{"compound": "Zn6S2Te3Se", "space_group": "P1", "system": "at 2 GPa", "method": "BEEF-vdW", "hole effective mass mh* harmonically averaged over directions [m₀]": 0.285}
{"compound": "LaN4Rb2Re", "space_group": "I-4", "method": "DFT (PBEsol)", "remark": "doubtful", "hole effective mass mh* harmonically averaged over directions [m₀]": 2.528}
{"compound": "C4H5BrN2O", "space_group": "P-1", "system": "biaxially strained by -3% in the (001) plane", "method": "r2SCAN+D3(BJ)", "hole effective mass mh* harmonically averaged over directions [m₀]": 2.974, "energy difference ΔE with respect to the unstrained lattice [meV/atom]": 1.508, "avg. in-plane stress (+ = tension) [GPa]": -0.798}
{"compound": "BaKP", "space_group": "F-43m", "system": "biaxially strained by +2.4% in the (110) plane", "method": "AK13", "remark": "doubtful", "hole effective mass mh* harmonically averaged over directions [m₀]": 2.041}
{"compound": "BeCd3S4", "space_group": "I-42m", "method": "mTASK", "hole effective mass mh* harmonically averaged over directions [m₀]": 0.504}
{"compound": "MgCd2Zn2O5", "space_group": "Cm", "method": "AM05", "hole effective mass mh* harmonically averaged over directions [m₀]": 0.384}
{"compound": "Mg3PbSeTe3", "space_group": "Pmm2", "method": "DFT (r2SCAN)", "hole effective mass mh* harmonically averaged over directions [m₀]": 0.736}
{"compound": "C2H6Se6", "space_group": "P2_1/c", "method": "rVV10", "hole effective mass mh* harmonically averaged over directions [m₀]": 1.745}
{"compound": "C3H5N9", "space_group": "P-1", "system": "external pressure of 1.5 GPa", "method": "rVV10", "remark": "doubtful", "hole effective mass mh* harmonically averaged over directions [m₀]": 4.886}
{"compound": "C10H9BrClNO2", "space_group": "P2_1", "system": "external pressure of 2 GPa", "method": "DFT (LDA)", "remark": "doubtful", "hole effective mass mh* harmonically averaged over directions [m₀]": 4.870}
{"compound": "H6Mg2Ru", "space_group": "Fm-3m", "system": "ε_[111] = -2%, uniaxial", "method": "DFT (PBEsol)", "remark": "doubtful", "hole effective mass mh* harmonically averaged over directions [m₀]": 8.743}
{"compound": "Br2Ca", "space_group": "R-3m", "system": "using the SrBr2 cell parameters", "method": "r2SCAN+rVV10", "hole effective mass mh* harmonically averaged over directions [m₀]": 1.199}
{"compound": "beta-BeO", "system": "ε_[100] = -3%, uniaxial", "method": "DFT (PBEsol)", "remark": "doubtful: two programs disagree under PBEsol", "hole effective mass mh* harmonically averaged over directions [m₀]": 1.469}
{"compound": "C10H8I2N2Pt", "space_group": "C2/c", "system": "external pressure of 6 GPa", "method": "rev-vdW-DF2", "remark": "doubtful", "hole effective mass mh* harmonically averaged over directions [m₀]": 1.915}
{"compound": "MgMoN2", "space_group": "P6_3/mmc", "system": "biaxially strained by +3% in the (0001) plane", "method": "DFT (r2SCAN)", "hole effective mass mh* harmonically averaged over directions [m₀]": 0.385}
{"compound": "Kr", "space_group": "Fm-3m", "system": "external pressure of 8 GPa", "method": "MS1", "remark": "doubtful", "hole effective mass mh* harmonically averaged over directions [m₀]": 1.031}
{"compound": "Bi2O2S3Sr2", "space_group": "C2/m", "method": "DFT (r2SCAN)", "hole effective mass mh* harmonically averaged over directions [m₀]": 0.552}
{"compound": "Ag2O3Si", "space_group": "P2_12_12_1", "system": "under uniaxial strain of +1.6% in the [010] direction, other dimensions fixed", "method": "DFT (PBEsol)", "hole effective mass mh* harmonically averaged over directions [m₀]": 1.713, "energy difference ΔE with respect to the unstrained lattice [meV/atom]": 0.837, "uniaxial stress (+ tensile, − compressive) [GPa]": 1.662}
{"compound": "C10HgMn2O10", "space_group": "P-1", "system": "at 4.5 GPa", "method": "optPBE-vdW", "hole effective mass mh* harmonically averaged over directions [m₀]": 3.108}
{"compound": "La2GeBr2", "space_group": "P-3m1", "system": "+1.12% shear strain between [1-100] and [11-20]", "method": "LAK", "hole effective mass mh* harmonically averaged over directions [m₀]": 0.974}
{"compound": "C6HF5O", "space_group": "Cc", "system": "-3% uniaxial strain along [100], other dimensions held", "method": "DFT (LDA)", "remark": "doubtful", "hole effective mass mh* harmonically averaged over directions [m₀]": 5.945}
{"compound": "FOP", "space_group": "P2_1", "method": "r2SCAN+D3(BJ)", "remark": "doubtful", "hole effective mass mh* harmonically averaged over directions [m₀]": 1.056}
{"compound": "Ga8Se5S3", "space_group": "P3m1", "method": "rVV10", "hole effective mass mh* harmonically averaged over directions [m₀]": 0.184}
{"compound": "Ag2BaSb2Sr", "space_group": "P-3m1", "method": "DFT (r2SCAN)", "remark": "doubtful: the gap is so narrow that the bands may be inverted", "hole effective mass mh* harmonically averaged over directions [m₀]": 0.092}